First-principles data

monoclinic HfO2 in P2_1/c, No. 14, sulfur–titanium complex (S_O–Ti_Hf), in its lowest form at each charge by DFT (r2SCAN) (remark: not checked against measurements) => relaxation volume (charge -2, Fermi level at the valence band top) 6.1 Å³, relaxation volume (charge -2, Fermi level at the conduction band bottom) 4.3 Å³
4H-SiC in P63mc, Al on Si's site next to Al on Si's site, in its lowest form at each charge by hybrid DFT (HSE06) (remark: the pair may not be bound; not checked against measurements) => relaxation volume (charge -2, Fermi level at the valence band top) 7.8 Å³, relaxation volume (charge -2, Fermi level at the conduction band bottom) 7.0 Å³, slope of the formation energy with tensile biaxial strain in the (001) plane (charge -2, Fermi level at the valence band top) -149 meV/%, slope of the formation energy with tensile strain under uniaxial stress along [100] (charge -2, Fermi level at the valence band top, minimum over orientations) -60 meV/%, slope of the formation energy with tensile strain under uniaxial stress along [100] (charge -2, Fermi level at the valence band top, maximum over orientations) -57 meV/%
wurtzite GaN in P63mc, Cd on Ga's site next to interstitial F, in its lowest form at each charge by DD-r2SCAN (remark: not checked against measurements) => relaxation volume (charge -1, Fermi level at the valence band top) 16.2 Å³, relaxation volume (charge -1, Fermi level at the conduction band bottom) 10.2 Å³, slope of the formation energy with tensile biaxial strain in the (001) plane (charge -1, Fermi level at the valence band top) -298 meV/%, slope of the formation energy with tensile strain under uniaxial stress along [100] (charge -1, Fermi level at the valence band top, minimum over orientations) -110 meV/%, slope of the formation energy with tensile strain under uniaxial stress along [100] (charge -1, Fermi level at the valence band top, maximum over orientations) -92 meV/%
face-centered cubic Ag, vanadium substitutional neighboring a silver vacancy, in the lowest form on its migration path by DFT (PBEsol) (remark: a rival form or path lies close; this method missed its lab check) => relaxation volume -6.3 Å³